formula	space group	system	theory	valence band maximum below the vacuum level [eV]
AgBS2	C2/c	(001) surface, 6.9 Å film	DFT (PBEsol)	6.12